With DLPNO-CCSD(T)/CBS//B3LYP-D4 plus ωB97M-V/SMD solvation, we obtain for the aqueous cleavage of the Si-C bond of Si(OH)3-C≡CH (a cluster model of a low-k film, as made or after a plasma) by acid hydrolysis with H3O⁺ (3 further explicit waters, etchant at 1 mol/L, an alternative to the lowest path found, associative path) (remark: this method missed its lab check; probably too high, as the hydronium must stay beside the bond) a Gibbs free energy barrier at 25 °C (largest rise from the reactants or any preceding minimum) of 164.6 kJ/mol. With ωB97M-V/C-PCM//B3LYP-D4, we obtain for the aqueous cleavage of the Zn-O bond of Zn(OH)(H2O)2-OSn(OH)3 (a cluster model of an oxide of In, Ga, Zn or Sn, such as IGZO or ITO) by F⁻ (3 further explicit waters, etchant at 1 mol/L, a path on which the metal first binds the new group) (remark: this method missed its lab check; the metal has fewer neighbors than in many solids, so may react far more easily than its film; the metal may hold too few waters; ωB97M-V's barriers on metals are below measured ones; forms with a further bridge, which can be much lower, were left out) a Gibbs free energy barrier at 25 °C (largest rise from the reactants or any preceding minimum) of 41.9 kJ/mol and a log10 of the pseudo-first-order Eyring rate constant per bond in s⁻¹ at 25 °C and 1 mol/L etchant of 5.5. With PBE0-D3(BJ)/SMD//B3LYP-D4, we obtain for the aqueous cleavage of the Si-Ge bond of Si(GeH3)(OH)2-GeH3 (a cluster model of SiGe) by acid hydrolysis with H3O⁺ (3 further explicit waters, etchant at 1 mol/L, an alternative to the lowest path found, associative path) (remark: this method missed its lab check; a structure keeps a stray imaginary mode; probably too high, as the hydronium must stay beside the bond; ωB97M-V's barriers for Ge and SiGe are far above those from measured etch rates) a Gibbs free energy barrier at 25 °C (largest rise from the reactants or any preceding minimum) of 129.0 kJ/mol. Calculations on Zr-N bond breaking at the oxidized surface of zirconium nitride (modeled by the cluster Zr(OH)3-NHZr(OH)3) by an aqueous F⁻ etchant (3 further explicit waters, etchant at 1 mol/L, a path on which the metal first binds the new group) with PBE0-D3(BJ)/SMD//B3LYP-D4 (remark: this method missed its lab check; the metal has fewer neighbors than in many solids, so may react far more easily than its film; the metal may hold too few waters; ωB97M-V's barriers on metals are below measured ones; forms with a further bridge, which can be much lower, were left out) yield a Gibbs free energy barrier at 25 °C (largest rise from the reactants or any preceding minimum) of 50.3 kJ/mol and a log10 of the pseudo-first-order Eyring rate constant per bond in s⁻¹ at 25 °C and 1 mol/L etchant of 4.0. With DLPNO-CCSD(T)/CBS//B3LYP-D4 plus ωB97M-V/SMD solvation, we obtain for Si–O bond cleavage in Si(OH)2F-OSiH3 (a cluster model of SiO2) by NH2O⁻ in aqueous solution (3 further explicit waters, etchant at 1 mol/L, associative path) (remark: this method missed its lab check) a Gibbs free energy barrier at 25 °C (largest rise from the reactants or any preceding minimum) of 67.3 kJ/mol and a log10 of the pseudo-first-order Eyring rate constant per bond in s⁻¹ at 25 °C and 1 mol/L etchant of 1.0. With LC-ωPBE-D3(BJ)/SMD//B3LYP-D4, we obtain for In–P bond cleavage in In(OH)2(H2O)-PH2 (a cluster model of InP) by H2SO4 in aqueous solution (3 further explicit waters, etchant at 1 mol/L, its parts already together, a path on which the metal first binds the new group) (remark: this method missed its lab check; the metal has fewer neighbors than in many solids, so may react far more easily than its film; the metal may hold too few waters; ωB97M-V's barriers on metals are below measured ones) a Gibbs free energy barrier at 25 °C (largest rise from the reactants or any preceding minimum) of 69.5 kJ/mol and a per-bond log10 TST rate (rate in s⁻¹) for 1 M preassociated etchant at T = 25 °C of 0.6. Calculations on H3PO4-assisted hydrolysis of the Si–O bond in the SiO2 cluster model Si(OSiH3)(OH)2-OSiH3 in aqueous solution (3 further explicit waters, etchant at 1 mol/L, associative path) with ωB97M-V/SMD//B3LYP-D4 (remark: this method missed its lab check) yield a Gibbs free energy barrier at 25 °C (largest rise from the reactants or any preceding minimum) of 87.7 kJ/mol, a log10 of the pseudo-first-order Eyring rate constant per bond in s⁻¹ at 25 °C and 1 mol/L etchant of -2.6 and a common logarithm of the per-bond second-order rate constant k_2 in L mol⁻¹ s⁻¹ (Eyring theory, 25 °C, infinite dilution) of -2.6. Calculations on the aqueous cleavage of the Si-C bond of Si(OH)3-CH2Cl (a cluster model of a low-k film, as made or after a plasma) by HF2⁻ (3 further explicit waters, etchant at 1 mol/L, associative path) with ωB97M-V/SMD//B3LYP-D4 (remark: this method missed its lab check) yield a Gibbs free energy barrier at 25 °C (largest rise from the reactants or any preceding minimum) of 128.2 kJ/mol, a log10 of the pseudo-first-order Eyring rate constant per bond in s⁻¹ at 25 °C and 1 mol/L etchant of -9.7 and a common logarithm of the per-bond second-order rate constant k_2 in L mol⁻¹ s⁻¹ (Eyring theory, 25 °C, infinite dilution) of -9.7. Calculations on HF-induced Si–C bond scission in SiF3–CH3 (low-k OSG cluster model) in water (4 further explicit waters, etchant at 1 mol/L, associative path) with ωB97M-V/SMD//B3LYP-D4 (remark: this method missed its lab check) yield a Gibbs free energy barrier at 25 °C (largest rise from the reactants or any preceding minimum) of 140.5 kJ/mol, a log10 of the pseudo-first-order Eyring rate constant per bond in s⁻¹ at 25 °C and 1 mol/L etchant of -11.8 and a common logarithm of the per-bond second-order rate constant k_2 in L mol⁻¹ s⁻¹ (Eyring theory, 25 °C, infinite dilution) of -11.8. Calculations on Si–N bond cleavage in the silicon oxynitride cluster model Si(OSiH3)2(NH2)-NHSiH3 by F⁻ in aqueous solution (3 further explicit waters, etchant at 1 mol/L, an alternative to the lowest path found, associative path) with ωB97M-V/C-PCM//B3LYP-D4 (remark: this method missed its lab check; ωB97M-V's Si-N barriers are far below those from measured etch rates) yield a Gibbs free energy barrier at 25 °C (largest rise from the reactants or any preceding minimum) of 91.7 kJ/mol. With ωB97M-V/C-PCM//B3LYP-D4, we obtain for the oxidation of the Ge–H bond in the Ge cluster model Ge(GeH3)2(OH)-H by H2O2 in aqueous solution (3 further explicit waters, etchant at 1 mol/L, one-step oxidation) (remark: this method missed its lab check; B3LYP-D4 and ωB97M-V disagree, so the saddle may be misplaced; probably too high, as this functional overestimates saddles with a long O-O bond; ωB97M-V's barriers for Ge and SiGe are far above those from measured etch rates) a Gibbs free energy barrier at 25 °C (largest rise from the reactants or any preceding minimum) of 158.0 kJ/mol and a log10 of the pseudo-first-order Eyring rate constant per bond in s⁻¹ at 25 °C and 1 mol/L etchant of -14.9. With ωB97M-V/C-PCM//B3LYP-D4, we obtain for the aqueous wet-etch step in which two HF together break the Sn-O bond of the SnO2 model Sn(OH)3-OSn(OH)3 (3 further explicit waters, etchant at 1 mol/L, its parts already together, a path on which the metal first binds the new group) (remark: this method missed its lab check; the metal has fewer neighbors than in many solids, so may react far more easily than its film; the metal may hold too few waters; ωB97M-V's barriers on metals are below measured ones; forms with a further bridge, which can be much lower, were left out) a Gibbs free energy barrier at 25 °C (largest rise from the reactants or any preceding minimum) of 74.7 kJ/mol and a per-bond log10 TST rate (rate in s⁻¹) for 1 M preassociated etchant at T = 25 °C of -0.3.